Calculated properties

According to HSE06 hybrid DFT, Cu_Mo point defect in suspended monolayer 2H-MoTe2 (remark: such sites, shapes and spins missed their lab check) has a distance from the Cu atom to its nearest neighbour, Te (charge +2) of 2.62 Å, a Bader charge of the Cu atom (charge +2) of 0.08 e, a distance from the Cu atom to its nearest neighbour, Te (charge +1) of 2.54 Å, a Bader charge of the Cu atom (charge +1) of 0.15 e, a distance from the Cu atom to its nearest neighbour, Te (charge 0) of 2.52 Å and a Bader charge of the Cu atom (charge 0) of 0.13 e. At the B2GP-PLYP-D3(BJ)//ωB97X-D3(BJ) level, dissociative electron ionisation of isolated MgBr(OH) (products: MgBr, OH⁺, 2 e⁻) (remark: not checked against measurements) shows a thermochemical threshold energy at 0 K of 17.49 eV. According to scalar-relativistic r²SCAN, the isolated neutral Cu–W diatomic system (copper projectile, tungsten target at rest, energies in the laboratory system, classical scattering by the repulsive branch of the lowest state identified) (remark: not checked against measurements) has a nuclear stopping cross section (at 135 eV) of 214 eV Å², a nuclear stopping cross section (at 404 eV) of 418 eV Å², a nuclear stopping cross section (at 1346 eV) of 813 eV Å² and a nuclear stopping cross section (at 4037 eV) of 1380 eV Å². According to r²SCAN with semicore states, a Zn atom (bonded to 4 O at 1.91 to 2.02 Å) in a-In–Ga–Zn–O with cation ratio In:Ga:Zn = 4:2:3 (pristine, quenched model 1) (remark: such values missed their lab check; a learned potential made the glass) has a quadrupole coupling C_Q of ⁶⁷Zn of -22.9 MHz. At the r2SCAN meta-GGA level, an In atom (bonded to 6 O; 2.43 Å from the defect) at an O vacancy (charge 0; the missing O was bonded to 1 In and 3 Ga; nearest metals Ga at 1.4 Å, Ga at 1.5 Å, Ga at 2.4 Å, In at 2.4 Å and Ga at 3.2 Å) in amorphous In-Ga-Zn oxide (In:Ga:Zn = 1:3:2) (remark: such values missed their lab check, which had only other elements; a learned potential made the glass) shows a quadrupole coupling C_Q of ¹¹⁵In of -186 MHz and a field-gradient asymmetry η of 0.55. According to GGA-PBEsol, wurtzite BeO with Zn on 16.7% of the cation sites (stress-free, one quasi-random Be40Zn8O48 cell) (remark: not checked against measurements) has a lattice constant a of 2.784 Å and a lattice constant c of 4.516 Å. At the rev-vdW-DF2 level, dissociation of adsorbed SiCl2I2 into SiCl2I* and I* on Si-terminated CoSi2(111) (remark: this method missed its lab check) shows an activation barrier from the adsorbed reactant of 0.35 eV and an energy of the transition state relative to the gas-phase reactant of -0.23 eV. At the HISS level, extra O atom at an interstitial site near the amorphous HfO2/amorphous In3GaZn2O8 interface (1.8 Å into the amorphous In3GaZn2O8 from interface 1, bonded to 1 Hf + 1 O at charge +2, bonded to 1 Hf + 2 Zn at charge -2) (remark: one site in one model; a metastable level in HSE06; the glass itself may hold the carrier; its depth differs with its charge; the same calculation in HSE06 missed its lab check) shows a transition level above valence band of amorphous In3GaZn2O8 (+2/+1) of 0.86 eV, a transition level above valence band of amorphous In3GaZn2O8 (+1/0) of 0.86 eV and a transition level above valence band of amorphous In3GaZn2O8 (0/-1) of 2.56 eV. According to PBE0-D3(BJ)/SMD//B3LYP-D4, the oxidation of the Si–Ge bond in the SiGe cluster model Si(GeH3)2F-GeH3 by H2O2 in aqueous solution (1 M etchant, +3 explicit H2O, multi-step oxidation) (remark: this method missed its lab check) has a Gibbs energy of the reactant complex relative to the separated reactants (25 °C) of 30.3 kJ/mol, a Gibbs energy of the intermediate relative to the separated reactants (adduct, 25 °C) of 55.3 kJ/mol, a Gibbs energy of the second transition state relative to the separated reactants (Ge-O forms, Si-Ge breaks and O-O breaks, 25 °C) of 84.2 kJ/mol and a Gibbs energy of the product complex relative to the separated reactants (25 °C) of -403.8 kJ/mol. According to HSE06 on r²SCAN geometries, an In atom (neighbours O at 2.17, 2.24, 2.24, 2.24 and 2.31 Å; nearest metal Ga at 2.96 Å; 1.95 Å from the defect) with the most spin in its sphere at an O vacancy holding one H (charge 0; as H on metal; the missing O was bonded to 4 In; nearest metals In at 1.9 Å, In at 2.0 Å, In at 2.4 Å, In at 3.8 Å and In at 3.8 Å) in amorphous indium gallium oxide with an atomic In:Ga ratio of 3:1 (remark: a learned potential made the glass; it may ionize in a larger cell; this form is never the stable one in HSE06) has a net s spin on the atom (in its PAW sphere) of 0.156 electrons, a net p spin on the atom (in its PAW sphere) of 0.060 electrons and a net d spin on the atom (in its PAW sphere) of 0.007 electrons. At the CCSD(T)//ωB97X-D3(BJ) level, the bimolecular gas-phase abstraction step CH3 + WCl5 → CH3Cl + WCl4 (remark: the same calculation in ωB97M-V missed its lab check on transition metals' reaction enthalpies; strong spin-orbit coupling is left out) shows a reaction enthalpy at 298 K of -87.2 kJ/mol. According to GGA-PBEsol, Ca/O co-substituted wurtzite AlN (2.08% of cation sites Ca, 2.08% of anion sites O) (unstressed, disorder represented by a single Al47CaN47O quasirandom cell) (remark: not checked against measurements) has a lattice constant a of 3.126 Å and a lattice constant c of 4.990 Å.